When diffusion of Sb along the coincidence interface between Rh(111) and Ti-terminated TiN(111) (matched at 16:13 surface cells, rotated by 13.9°, TiN strained by -0.4% and -0.4%) is calculated with RPBE (remark: the same calculation in r2SCAN missed its lab check; an idealized interface), the energy barrier for migration along [-101] of the pair formed by Sb on a Rh site and a Rh vacancy is 1.78 eV and the energy barrier for migration along [1-21] of the pair formed by Sb on a Rh site and a Rh vacancy is 1.78 eV.